At the hybrid DFT (HSE06) level, LaMnAl11O19 (space group P63mc) shows a calculated VBM–CBM gap of 5.12 eV.
According to hybrid DFT (HSE06), PdCs2I2Cl2 (space group Pmm2, #25) has a calculated VBM–CBM gap of 2.20 eV.
According to hybrid DFT (HSE06), C2H5LiS (space group P2_1/c, #14) has a calculated VBM–CBM gap of 4.48 eV.
At the hybrid DFT (HSE06) level, C18H28Br2 (space group P-1) shows a calculated VBM–CBM gap of 5.02 eV.